Computed values

rev-vdW-DF2//r²SCAN+rVV10 predicts that H2 adsorbed on methylated amorphous SiO2 (a model of SiOCH), with 2.8 Si-CH3 and 1.4 OH per nm², carrying the product of C-H* + RuO4 → C-(RuO4·H)* (1.45 nm² cell) (remark: not checked against measurements; one patch of a glass that a learned potential made; the slab may have a lower form) has a molecular ΔE_ads (negative for binding) of -0.06 eV.
HSE06 predicts that H_i in a-InGaZnO₄ (structure 2, 168 atoms per cell, E_F = E_C, μ = ½E(H₂)) (remark: a learned potential made the glass; not checked against measurements) has a minimum formation energy among the sites for charge +1 of -0.91 eV, a ΔE_f(q = -1) at the lowest-energy site, with q = -1 limited to the hydride of 0.68 eV and a ΔE_f of OH adjacent to two trapped electrons at its lowest-energy site (q = -1) of 0.50 eV.